| Formula | System | Functional | Remark | ¹⁷O NMR quadrupolar coupling parameter C_Q [MHz] |
|---|---|---|---|---|
| low-density amorphous InGaZnO4 (5.53 g/cm³) | O atom (bonded to 1 In, 1 Ga and 1 Zn; 3.07 Å from the defect) at interstitial H (charge -1; as H on metal; nearest metals Zn at 1.7 Å, Ga at 1.8 Å, Zn at 2.2 Å, Ga at 2.9 Å and Ga at 3.1 Å) | HSE06 on r²SCAN geometries | such values missed their lab check; a learned potential made the glass; usually not the lowest form at this charge | 4.39 |